Calculated properties

1. Pb4Hg (space group I4/m): r²SCAN volume 29.8 Å³/atom
2. Pt4PdSb2 (space group P4/mmm): G₀W₀@r2SCAN inelastic lifetime τ of 2 eV electrons in the G0W0 approximation 8.8 fs, G0W0 electron inelastic mean free path at 2 eV 7.3 nm, G0W0 electron inelastic mean free path at 5 eV 2.16 nm, inelastic lifetime τ of 2 eV holes in the G0W0 approximation 8.8 fs, hole λ_inel (2 eV, G₀W₀) 2.2 nm
3. Mg3HgS4 (space group Pmn21), temperature: 300: r²SCAN c-axis lattice thermal conductivity at 300 K from the Boltzmann transport equation with r2SCAN 4.21 W/mK
4. Ac4Ir2Cl (space group R-3m): r2SCAN+D4 volume 34.0 Å³/atom
5. BiInS3 (space group P21/m), temperature: 600, bands: hse06, carriers: electrons, doping: 19: perturbation theory (r2SCAN) high-frequency dielectric constant used as input to AMSET 9.0
6. GaFeMn (space group P3m1): r²SCAN volume 13.2 Å³/atom
7. Gd3EuS4 (space group R-3m): r²SCAN B0 83 GPa
8. CdCu2SiSe3S (space group Cm): r²SCAN net magnetization 0.00 μ_B/atom
9. Sr3Ir (space group Pnma): r²SCAN B0 26 GPa
10. Ba3WO6 (space group Fm-3m): a calculation of effective masses (r2SCAN on HSE06's structure, without spin-orbit coupling) energy separation between the CBM and the opposite-spin conduction band edge 0.00 eV, interband spacing to the next-higher band at the electron band edge 1.44 eV, smallest separation ΔE_min to the next band for near-edge hole states 0.00 eV, hole effective mass in the lightest direction 3.40 m_0, largest principal effective mass of holes 3.40 m_0, abs(Ev↑ − Ev↓) 0.00 eV
11. InScS3 (space group I41/amd): r²SCAN B0 58 GPa
12. (1 1 0)-oriented Ba5SbI4 surface (space group I4/m): r²SCAN WF 1.79 eV